gaseous Mo(C2Me2)(CO)4, name: (2-butyne)tetracarbonylmolybdenum; ωB97M-V//ωB97X-D3(BJ) (remark: not checked against measurements); ionisation energy (vertical) 7.40 eV; AIE 7.08 eV; electron affinity (vertical) 0.42 eV; adiabatic electron affinity (AEA) 0.71 eV; vertical detachment energy (VDE) of the anion 1.56 eV
Si2N2O on Si(001), Si dangling bond (backed by three Si, a centre of the Pb family) near the interface, 0.9 Å into the Si from interface 1; HSE06 (remark: one site in one model; this method failed its lab check); vertical CTL (0 → -1) referenced to the Si VBM 1.35 eV; reorganization energy in the final charge state, q = 0 → -1 0.25 eV; vertical CTL (-1 → 0) referenced to the Si VBM 0.68 eV; reorganization energy in the final charge state, q = -1 → 0 0.42 eV; mass-weighted structural difference between the equilibrium geometries in charge states 0 and -1 2.5 amu^½ Å
freestanding Hf0.5Zr0.5O2 membrane with (-101) faces and 8 cation layers, derived from the monoclinic P21/c polymorph, plane-by-plane Hf/Zr alternation, 1 × (3 O exchanged for 2 N) per surface, cell area 35 Å²; one-shot HSE06 on r2SCAN+rVV10 orbitals and geometries (remark: this method missed its lab check; the k-mesh can miss a band edge); bulk-referenced ionization potential (average of the two surfaces) 7.71 eV
O interstitial at the asymmetric 77° (9 -5 -4 -3)/(-3 8 -5 -7) grain boundary in hcp Ru, MLIP stability rank 85/116 (rank 1 most stable), solute coverage 1.09 atoms/nm²; PBEsol + Landauer transport (remark: the same calculation in r2SCAN missed its lab check on pure metals' clean boundaries; may depend on the cell's size); excess specific resistance relative to the clean boundary 0.132 fΩ m²; specific resistance 0.838 fΩ m²; average electron reflection coefficient, incident from the (9 -5 -4 -3) grain 55.4 %; average electron reflection coefficient, incident from the (-3 8 -5 -7) grain 58.7 %; area-normalized Landauer conductance 0.6808 ×10¹⁵ S/m²
amorphous Si3N4 with 4.3 NH2 and 4.3 NH per nm², (cyclopentadienyl)tris(dimethylamido)hafnium adsorbed on a full inhibitor layer of trichloro(propyl)silane (bound by Si(nPr)Cl3 + H* → SiC3H7Cl2* + HCl; 2.6 per nm²), less one molecule per cell,, 1.16 nm² cell; HSE06-D3(BJ)//r2SCAN+rVV10 (remark: not checked against measurements; one patch of a glass that a learned potential made; the slab has a lower form); molecular E_ads, negative for exothermic adsorption -0.79 eV
(101) face of alpha-cristobalite SiO2 carrying 4.9 hydroxyls per square nanometre as single silanols, Si atom (in C4H12NSi; bonded to N and 2 C, and to O of the surface) of the adsorbed product of the step O-H* + SiMe2(NMe2)2 → O-SiMe2(NMe2)* + HNMe2, adsorbed at an areal density of 0.61/nm²; HSE06 ΔSCF on r2SCAN+rVV10 geometries (remark: its lab check passed, but had no case like this; the product may have lower forms); Si 2p3/2 binding energy (referenced to the vacuum level of the adsorbate-free surface, calibrated to one measured line) 107.07 eV; Si 2p3/2 BE shift from the substrate signal -1.62 eV
Al(CH3CH(CH2)CH3)2(Me-amd) adsorbed on Al-terminated θ-CuAl2(001), Me-amd: N,N'-dimethylacetamidinate; r2SCAN+rVV10//rev-vdW-DF2 (remark: the same calculation in rev-vdW-DF2 missed its lab check); adsorption energy (negative values indicate binding) -2.11 eV; E_f (vs. Al(s), CH4(g), NH3(g), H2(g)) 7.53 eV
isolated Ne⁰–Sb⁰ atom pair, lowest state found, classical two-body scattering using the repulsive portion of V(R), COM collision energy; scalar-relativistic r2SCAN (remark: not checked against measurements); σ_MT(E = 100 eV) 3.46 Å²; σ_MT(E = 300 eV) 2.09 Å²; σ_MT(E = 1000 eV) 1.02 Å²; σ_MT(E = 3000 eV) 0.478 Å²
P on Si's site with added H near the interface of SiO2 on Si(001), 3.7 Å into the Si from interface 1; HSE06 (remark: one site in one model); net spin polarization N↑ − N↓ in charge state 0 0.00 Bohr magnetons
bare RuAl(110), C atom (bonded to 3 C and Ru) of intact adsorbed Ru(EtCp)2, coverage 1.00 per nm²; r2SCAN on r2SCAN+rVV10 geometries (remark: partly dissociated, with a bond stretched by over 18%; at best metastable, as a reacted form is lower); Bader charge on C in the ground state -0.08 e; C Bader charge (core-hole state, incl. hole charge) -1.21 e; increase in the adsorbate's Bader electron population with the core hole (an overestimate of the charge transfer) 0.84
bare CoSi2(111), ending in a Si-Co-Si trilayer, surface Co atom (bonded to 7 Si, and to Hf of the adsorbate; 0.6 Å below the adsorbate-free surface's top heavy atom; one of 3 alike) beside reacted HfCl4 (split into Cl3Hf (on Co and Si) and Cl (on Co and Si)), coverage 0.91 per nm²; RPBE ΔSCF on r2SCAN+rVV10 geometries (remark: its lab check passed, but had no case like this; other products may be lower); Co 2p3/2 BE shift from the substrate signal -0.12 eV
monoclinic Ga2O3, copper atom occupying a gallium lattice site, Ga site surrounded by 6 O atoms averaging 2.00 Å away, m_tot(q = 0) = 2 μB, m_tot(q = -1) = 1 μB; HISS (remark: such values missed their lab check); emission FWHM at 0 K for electron capture in charge state 0 0.59 eV
Al in Fm-3m, cleavage through a sheet of Te on Al sites in the (111) plane, 3.63 Te per nm² or 1 per 4 primitive cells of the plane, neutral cell, cut between atomic planes 2.30 Å apart; RPBE on rescaled r2SCAN geometries (remark: not checked against measurements; the guests' form in the crystal is probably only metastable); relaxed work of separation W_sep (both surfaces combined) 0.275 J/m²
the aqueous cleavage of the Si-O bond of Si(OSiH3)F2-OSiH3 (a cluster model of SiO2) by NH2O⁻, 3 further explicit waters, etchant at 1 mol/L, associative path; LC-ωPBE-D3(BJ)/SMD//B3LYP-D4 (remark: this method missed its lab check); Gibbs free energy of the reactant complex relative to the separated reactants at 25 °C 28.7 kJ/mol; first transition-state free energy with respect to infinitely separated reactants (silicon–oxygen bond formation and hydrogen transfer, 25 °C) 31.7 kJ/mol; ΔG for forming the first intermediate, an adduct, from the separate reactants at 25 °C -59.2 kJ/mol; G_rel(TS2) at 25 °C (Si–O bond making, isolated reactants = 0) -15.9 kJ/mol; relative Gibbs energy of the adduct INT2 (25 °C, separated reactants as zero) -40.2 kJ/mol; G_rel of the 3rd TS (Si-O bond-breaking step, T = 25 °C, zero at isolated reactants) 8.1 kJ/mol
(100) face of silicon, 2×1 reconstructed and covered with one hydrogen per dimer atom, after gaining 1.7 HCl units per square nanometer, recoil ejection of SiH2 from the surface, T = 0 K, supercell area 1.18 nm², one trajectory following a 6.457 eV outward normal recoil of the whole SiH2 species, with its Si atom 1.82 Å deeper than the topmost atom and 2 Si–Si bonds to the surface; r2SCAN molecular dynamics; potential energy gain after 206.84 fs 5.47 eV; potential energy gain after 284.62 fs 5.38 eV
HF adsorbed on the Pt(111)(2×2)-O surface with O in fcc hollows at 1/4 ML, 0.94 intact molecules per nm²; rev-vdW-DF2 (remark: not checked against measurements); E_ads (negative for stable adsorption) -0.23 eV